{"formula": "fluorinated (-111) surface of monoclinic HfO2 with 18.3 F atoms per nm²", "case": "ligand transfer F* + AlCl(CH3)2 → CH3* + AlFCl(CH3), which hands CH3 to a top Hf atom (originally bonded to 5 F and 3 O; already with 1 CH3 in place of as many F), surface unit cell of 1.31 nm²", "xc": "rev-vdW-DF2//r2SCAN+rVV10", "remark": "r2SCAN+rVV10 missed its lab check on barriers; a higher saddle may lie on the way; a lower path may exist; a surface atom is also pulled from its site; the barrier may be largely the molecule's release from another site; the starting surface has a lower form; the surface is metastable, as it has a lower form; this method's largest rise lies between other states", "activation barrier (from the adsorbed state) [eV]": 1.12, "transition-state energy (relative to the separated reactants) [eV]": -0.10, "reverse barrier (from the adsorbed products) [eV]": 0.93}
{"formula": "OH-terminated α-cristobalite SiO2(101) with 4.9 OH nm⁻² as single silanols", "case": "reaction O-H* + NbF5 → O-NbF4* + HF (first ligand exchange), 1.63 nm² surface cell", "xc": "HSE06-D3(BJ)//r2SCAN+rVV10", "remark": "r2SCAN+rVV10 missed its lab check on barriers", "activation barrier (from the adsorbed state) [eV]": 0.68, "transition-state energy (relative to the separated reactants) [eV]": -0.51, "reverse barrier (from the adsorbed products) [eV]": 0.58, "overall barrier (largest rise from any state to a later one, desorption included) [eV]": 0.97}
{"formula": "H-passivated Ge(001)-(2×1)", "case": "reaction Si2H6(g) + H* → SiH3* + SiH4(g) (exchange with a surface group; the two bonds swap partners) at a surface Ge atom, surface cell area 2.56 nm²", "xc": "ωB97M-V//r2SCAN+rVV10", "remark": "not checked against measurements", "activation barrier (from the adsorbed state) [eV]": 2.58, "transition-state energy (relative to the separated reactants) [eV]": 2.07, "reverse barrier (from the adsorbed products) [eV]": 2.79, "overall barrier (largest rise from any state to a later one, desorption included) [eV]": 2.58}
{"formula": "amorphous Si3N4 with 4.3 NH2 and 4.3 NH per nm²", "case": "reaction CoCp(CO)2 → CoC7H5O2* (in which the surface's Si-N bond parts; CoCp(CO)2 = dicarbonyl(cyclopentadienyl)cobalt), 1.16 nm² cell", "xc": "ωB97M-V//r2SCAN+rVV10", "remark": "r2SCAN+rVV10 missed its lab check on barriers; its edge-sharing tetrahedra may be unusually reactive; one patch of a glass that a learned potential made; the slab has a lower form", "activation barrier (from the adsorbed state) [eV]": 1.74, "transition-state energy (relative to the separated reactants) [eV]": 0.97}
{"formula": "bare Co(0001)", "case": "reaction Mo(MeCp)(CO)2(NO) → Mo(MeCp)(CO)2* + NO* (Mo(MeCp)(CO)2(NO) = dicarbonyl(methylcyclopentadienyl)(nitrosyl)molybdenum), 0.84 nm² cell", "xc": "RPBE//r2SCAN+rVV10", "remark": "r2SCAN+rVV10 missed its lab check on barriers; a higher saddle may lie on the way; other bonds change too", "activation barrier (from the adsorbed state) [eV]": 0.52, "transition-state energy (relative to the separated reactants) [eV]": 0.18}
{"formula": "Si(111), with one H on each top Si atom", "case": "etch step (*Si)SiH2(OH) + HF(g) → *SiH + SiH2F(OH)(g) (HF breaking the last Si-Si back bond), 1.15 nm² cell", "xc": "ωB97M-V//r2SCAN+rVV10", "remark": "r2SCAN+rVV10 missed its lab check on barriers", "activation barrier (from the adsorbed state) [eV]": 1.68, "transition-state energy (relative to the separated reactants) [eV]": 1.28, "reverse barrier (from the adsorbed products) [eV]": 2.80}
{"formula": "In0.25Ga0.75N(0001)-(2×2):H with N adatoms", "case": "reaction Mg(C5H5)2(g) + H* → MgC5H5* + C5H6(g) (exchange with a surface group; the molecule's C atom bonds to the surface group's H atom, and the rest of the molecule stays on the surface) at a surface N adatom, surface cell area 1.11 nm²", "xc": "rev-vdW-DF2//r2SCAN+rVV10", "remark": "not checked against measurements; one random arrangement of the alloy", "activation barrier (from the adsorbed state) [eV]": 1.71, "transition-state energy (relative to the separated reactants) [eV]": 0.37, "reverse barrier (from the adsorbed state) [eV]": 1.07, "overall barrier (largest rise from any state to a later one, desorption included) [eV]": 1.94}
{"formula": "amorphous WO3 with 4.1 OH/nm² (model of the native oxide on W)", "case": "reaction Mo(CO)6 → Mo(CO)5* + CO, 1.46 nm² surface unit cell", "xc": "rev-vdW-DF2//r2SCAN+rVV10", "remark": "r2SCAN+rVV10 missed its lab check on barriers; an approximate top, which may be no true saddle; one patch of a glass that a learned potential made", "activation barrier (from the adsorbed state) [eV]": 1.23, "transition-state energy (relative to the separated reactants) [eV]": 0.76}
{"formula": "bare Cu(111)", "case": "reaction HfCp2Me2 → Hf(C5H5)Me2* + C5H5* (HfCp2Me2 = bis(cyclopentadienyl)dimethylhafnium), 0.88 nm² cell", "xc": "RPBE//r2SCAN+rVV10", "remark": "r2SCAN+rVV10 missed its lab check on barriers; crowded by its periodic images", "activation barrier (from the adsorbed state) [eV]": 2.28, "transition-state energy (relative to the separated reactants) [eV]": 2.72}
{"formula": "clean Mo(110) surface", "case": "reaction EtSH → SEt* + H* (by S-H scission; EtSH = ethanethiol), 1.12 nm² surface unit cell", "xc": "rev-vdW-DF2//r2SCAN+rVV10", "remark": "r2SCAN+rVV10 missed its lab check on barriers", "activation barrier (from the adsorbed state) [eV]": 0.16, "transition-state energy (relative to the separated reactants) [eV]": -1.57}
{"formula": "AlN(10-10) surface terminated by one NH2 per top-layer Al and one H per top-layer N", "case": "reaction N-AlCl2* + N2H4 → N-AlCl(NHNH2)* + HCl (co-reactant's ligand exchange; following N-H* + AlCl3 → N-AlCl2* + HCl; the grafted Al is bonded to one N and two NH2 of the surface), surface cell area 0.93 nm²", "xc": "r2SCAN+rVV10", "remark": "this method missed its lab check on barriers; a higher saddle may lie on the way", "activation barrier (from the adsorbed state) [eV]": 0.87, "transition-state energy (relative to the separated reactants) [eV]": 0.19, "reverse barrier (from an intermediate) [eV]": 0.71, "overall barrier (largest rise from any state to a later one, desorption included) [eV]": 1.96}
{"formula": "hydrogen-passivated silicon (111) surface", "case": "reaction H* + H* → H2(g) (recombinative desorption) at two neighbouring top atoms (Ge-H and Ge-H), surface cell area 1.15 nm²", "xc": "RPBE//r2SCAN+rVV10", "remark": "r2SCAN+rVV10 missed its lab check on barriers", "activation barrier [eV]": 1.64, "reverse barrier (from the adsorbed products) [eV]": 0.11, "overall barrier (largest rise from any state to a later one, desorption included) [eV]": 1.64}
{"formula": "clean (10-10) face of InN", "case": "reaction SiH4(g) → SiH3* + H* (dissociative adsorption; SiH3 goes to the N atom and H to the In atom) at two bonded surface atoms (bare In and bare N), surface cell area 1.61 nm²", "xc": "r2SCAN+rVV10", "remark": "this method missed its lab check on barriers", "activation barrier (from the adsorbed state) [eV]": 0.20, "transition-state energy (relative to the separated reactants) [eV]": -0.27, "reverse barrier [eV]": 2.37, "overall barrier (largest rise from any state to a later one) [eV]": 0.20}
{"formula": "GaN(0001)-(2×2):H with N adatoms", "case": "reaction Mg(C5H5)2(g) + H* → MgC5H5* + C5H6(g) (exchange with a surface group; the molecule's C atom bonds to the surface group's H atom, and the rest of the molecule stays on the surface) at a surface N adatom, surface cell area 1.05 nm²", "xc": "RPBE//r2SCAN+rVV10", "remark": "not checked against measurements; the saddle covers only part of the step", "activation barrier (from the adsorbed state) [eV]": 1.30, "transition-state energy (relative to the separated reactants) [eV]": 1.94, "reverse barrier (from the adsorbed state) [eV]": 0.51, "overall barrier (largest rise from any state to a later one, desorption included) [eV]": 1.94}
{"formula": "β-ZrF4 (100) facet", "case": "ligand transfer F* + SiHCl(CH3)2 → Cl* + SiHF(CH3)2, which hands Cl to a top Zr atom (originally bonded to 6 F), surface unit cell of 1.54 nm²", "xc": "RPBE//r2SCAN+rVV10", "remark": "r2SCAN+rVV10 missed its lab check on barriers", "activation barrier (from the adsorbed state) [eV]": 0.79, "transition-state energy (relative to the separated reactants) [eV]": 1.10, "reverse barrier (from the adsorbed products) [eV]": 0.71, "overall barrier (largest rise from any state to a later one, desorption included) [eV]": 1.10}
{"formula": "clean (100) surface of TiN", "case": "reaction Ru(EtCp)(dmpd) → Ru(EtCp)* + dmpd* (Ru(EtCp)(dmpd) = (2,4-dimethylpentadienyl)(ethylcyclopentadienyl)ruthenium) at a full inhibitor layer of pyridine (bound by pyridine → C5H4N* + ½ H2; 4.5 per nm²), less one molecule per cell,, 1.78 nm² surface unit cell", "xc": "rev-vdW-DF2//r2SCAN+rVV10", "remark": "not checked against measurements; a structure isn't fully relaxed; from a constrained structure, not a true saddle; its electronic state is in doubt", "activation barrier (from the adsorbed state) [eV]": 7.35}